Computed values

Formula  Space group  Case  Theory  Remark  Result
kagome LuMn6Sn6  No. 191  -  LDA  -  atomic volume 16 Å^3/atom
TiMoN2O2  No. 12  +1% biaxial strain in the (010) plane  GGA-PBE  -  average electron effective mass 0.92 m_e
Sr2FeTaO6  P4/mmm  -  r²SCAN  -  cell length a 3.962 angstrom; c lattice constant 8.100 angstrom; density ρ 6.636 g/cm³; ⟨dNN⟩ 2.108 angstrom
In5AlN6  No. 146  -  HSEsol  -  calculated smallest valence-to-conduction band gap at the same k-point 1.130 eV
Ca2OF2  No. 65  at 3 GPa  GLLB-SC  -  calculated smallest valence-to-conduction band gap at the same k-point 7.114 eV
Ru2PtNi  No. 123  -  LDA  doubtful: it includes the strain energy of another functional's geometry  ΔEf 0.1 eV/atom
Pr3InO  No. 221  -  WC  -  calculated bandgap energy 0.0 eV
WMoTe4  No. 8  at 4 GPa  PBE+D3(BJ)  without LO-TO splitting  highest-frequency Γ mode without LO–TO splitting 284 cm^-1